Within r2SCAN+rVV10, TiPt2S3Se3 (P3m1, #156) (-4.5% biaxial strain in the (0001) plane) is found to have a density of states N(E) averaged over approximately E_F ± 0.2 eV of 0.086 states/eV per atom. Within DFT (r2SCAN), RuCu8 (I4/mmm) (at 6 GPa) is found to have a density of states N(E) averaged over approximately E_F ± 0.2 eV of 0.619 states/eV per atom. Within hybrid DFT (HSE06), Ni3Zn3Si (nickel zinc silicide) (R-3m, #166) (remark: doubtful) is found to have a density of states N(E) averaged over approximately E_F ± 0.2 eV of 0.325 states/eV per atom. Within HSE12, Ni2In-type Fe2Ge is found to have a density of states N(E) averaged over approximately E_F ± 0.2 eV of 0.193 states/eV per atom, an electron spin polarization in an energy window around E_F of 11.97 % and a maximum local spin moment of 3.236 Bohr magnetons. Within hybrid DFT (HSE06), Ni4TeS3 (Pm) is found to have a density of states N(E) averaged over approximately E_F ± 0.2 eV of 0.493 states/eV per atom. tantalum disilicide (Cmcm, #63) was studied in DFT (r2SCAN), where its density of states N(E) averaged over approximately E_F ± 0.2 eV equals 0.368 states/eV per atom. Within hybrid DFT (HSE06), Y3Zr2N4 (P-3m1) is found to have a density of states N(E) averaged over approximately E_F ± 0.2 eV of 0.333 states/eV per atom. Within rev-vdW-DF2, MoPt2-type VPt2 (-1.5% biaxial strain in the (010) plane) is found to have a density of states N(E) averaged over approximately E_F ± 0.2 eV of 0.666 states/eV per atom, an average band velocity magnitude at E_F of 4.885 10⁵ m/s, an E_strain of 7.241 meV per atom and an average in-plane stress (tensile positive) of -5.520 GPa. RuB2-type osmium diboride (+2% biaxial strain in the (001) plane, other dimensions held) was studied in WC, where its density of states N(E) averaged over approximately E_F ± 0.2 eV equals 0.210 states/eV per atom. Within hybrid DFT (HSE06), TiBiTe2 (titanium bismuth telluride) (P-6m2, #187) is found to have a density of states N(E) averaged over approximately E_F ± 0.2 eV of 0.236 states/eV per atom, an electron spin polarization in an energy window around E_F of 42.61 % and a maximum local spin moment of 0.776 Bohr magnetons. Within DFT (r2SCAN), Zr3Ir2NiZnAl2 (Amm2, #38) is found to have a density of states N(E) averaged over approximately E_F ± 0.2 eV of 0.568 states/eV per atom. Within DFT (LDA), the Mo-Pt-Co compound Mo2PtCo (Pmm2, #25) is found to have a density of states N(E) averaged over approximately E_F ± 0.2 eV of 0.654 states/eV per atom and an average band velocity magnitude at E_F of 4.278 10⁵ m/s. Within DFT (PBEsol), gold is found to have a density of states N(E) averaged over approximately E_F ± 0.2 eV of 0.284 states/eV per atom, an average band velocity magnitude at E_F of 13.37 10⁵ m/s, an orientationally averaged unscreened plasma frequency of 8.929 eV and a mean ρ_0 × λ over crystal directions of 8.362 10⁻¹⁶ Ω m². In the lab, it shows a plasma energy of 9 eV (approximate, Drude plasma energy). NbW2RuN4 (niobium tungsten ruthenium nitride) (P3m1, #156) was studied in DFT (PBEsol), where its density of states N(E) averaged over approximately E_F ± 0.2 eV equals 0.483 states/eV per atom, its polycrystalline shear modulus in the Voigt-Reuss-Hill approximation equals 132.4 GPa, its VRH Young's modulus equals 349.1 GPa, its C11 equals 525.9 GPa, its C12 equals 228.7 GPa and its C13 equals 189.4 GPa. Within HSE03, LaIr2B2N (I4/mmm, #139) (+1.6% uniaxial strain along [001]) is found to have a density of states N(E) averaged over approximately E_F ± 0.2 eV of 0.124 states/eV per atom, an E_strain of 2.583 meV per atom and an applied uniaxial stress (σ > 0 for tension) of 4.098 GPa. Within DFT (r2SCAN), LaPtAsF (P4/nmm, #129) is found to have a density of states N(E) averaged over approximately E_F ± 0.2 eV of 0.784 states/eV per atom. Within DFT (r2SCAN), the Zr-Au-Ag compound ZrAuAg2 (I-4m2, #119) is found to have a density of states N(E) averaged over approximately E_F ± 0.2 eV of 0.628 states/eV per atom, an average band velocity magnitude at E_F of 4.359 10⁵ m/s, an orientationally averaged unscreened plasma frequency of 4.496 eV, a ħω_p,ab of 4.810 eV, a c-axis Drude plasma frequency of 3.791 eV and a mean ρ_0 × λ over crystal directions of 12.29 10⁻¹⁶ Ω m². AlB2-type scandium diboride (P6/mmm, #191) was studied in hybrid DFT (HSE06), where its density of states N(E) averaged over approximately E_F ± 0.2 eV equals 0.225 states/eV per atom and its average band velocity magnitude at E_F equals 7.271 10⁵ m/s. Within PBEsol+SOC, Zr2VC2N (I4/mmm, #139) is found to have a density of states N(E) averaged over approximately E_F ± 0.2 eV of 0.624 states/eV per atom, a maximum local spin moment of 0.594 Bohr magnetons and a largest single-atom μ_orb (magnitude) of 0.017 Bohr magnetons. AgSbTe (C2/m, #12) was studied in SG4, where its density of states N(E) averaged over approximately E_F ± 0.2 eV equals 0.288 states/eV per atom. Within revTPSS, the W-Ru-Zn compound WRu2Zn (Fm-3m, #225) is found to have a density of states N(E) averaged over approximately E_F ± 0.2 eV of 0.153 states/eV per atom and an average band velocity magnitude at E_F of 4.948 10⁵ m/s. Within DFT (PBEsol), the Y-Pd-Sn compound YPd5Sn (P4/mmm, #123) is found to have a density of states N(E) averaged over approximately E_F ± 0.2 eV of 0.186 states/eV per atom, a polycrystalline shear modulus in the Voigt-Reuss-Hill approximation of 51.63 GPa, a VRH Young's modulus of 138.3 GPa, a C11 of 186.5 GPa, a C12 of 119.8 GPa and a C13 of 121.4 GPa. Within DFT (r2SCAN), the Pt-Au compound PtAu4 (I4/m, #87) (+0.75% biaxial strain in the (100) plane) is found to have a density of states N(E) averaged over approximately E_F ± 0.2 eV of 0.311 states/eV per atom, an E_strain of 0.549 meV per atom and an average in-plane stress (tensile positive) of 0.679 GPa. yuanjiangite (AuSn) (+2.4% biaxial strain in the (0001) plane, other dimensions held) was studied in DFT (PBEsol), where its density of states N(E) averaged over approximately E_F ± 0.2 eV equals 0.340 states/eV per atom, its average band velocity magnitude at E_F equals 11.29 10⁵ m/s and its average in-plane stress (tensile positive) equals 4.128 GPa. Within rSCAN, the Mg-Pt-Ni-Zn compound MgPtNiZn (I-4m2, #119) is found to have a density of states N(E) averaged over approximately E_F ± 0.2 eV of 0.277 states/eV per atom and an average band velocity magnitude at E_F of 8.486 10⁵ m/s. the La-Co-Ga compound LaCoGa3 (I4mm, #107) (on the lattice of LaCoSi3) was studied in DFT (r2SCAN), where its density of states N(E) averaged over approximately E_F ± 0.2 eV equals 0.702 states/eV per atom, its orientationally averaged unscreened plasma frequency equals 4.347 eV, its ħω_p,ab equals 4.726 eV, its c-axis Drude plasma frequency equals 3.468 eV, its mean ρ_0 × λ over crystal directions equals 11.07 10⁻¹⁶ Ω m² and its ρλ figure of merit for basal-plane transport equals 9.208 10⁻¹⁶ Ω m². Within rSCAN, YNi4Sn (Cmmm) is found to have a density of states N(E) averaged over approximately E_F ± 0.2 eV of 0.743 states/eV per atom. Within WC, the W-Pt-Cd compound WPtCd (P4/nmm, #129) is found to have a density of states N(E) averaged over approximately E_F ± 0.2 eV of 0.441 states/eV per atom. Within rMS-RPBEl, rhombohedral BaBiO3 (R-3) (+1.6% uniaxial strain along [0001], other dimensions held) is found to have a density of states N(E) averaged over approximately E_F ± 0.2 eV of 0.089 states/eV per atom, an E_strain of 1.724 meV per atom and an applied uniaxial stress (σ > 0 for tension) of 2.365 GPa. the Y-Pt-In-Al compound YPtInAl4 (P4/mmm, #123) was studied in hybrid DFT (HSE06), where its density of states N(E) averaged over approximately E_F ± 0.2 eV equals 0.322 states/eV per atom. Sr2HfZrP4 (strontium hafnium zirconium phosphide) (P2/m, #10) was studied in DFT (r2SCAN), where its density of states N(E) averaged over approximately E_F ± 0.2 eV equals 0.098 states/eV per atom, its polycrystalline shear modulus in the Voigt-Reuss-Hill approximation equals 55.89 GPa, its VRH Young's modulus equals 136.6 GPa, its Poisson's ratio (Hill) equals 0.222, its polycrystalline longitudinal sound velocity equals 5.512 km/s and its polycrystalline transverse sound velocity equals 3.294 km/s. SrTiPt (P4/nmm) was studied in DFT (LDA), where its density of states N(E) averaged over approximately E_F ± 0.2 eV equals 0.997 states/eV per atom.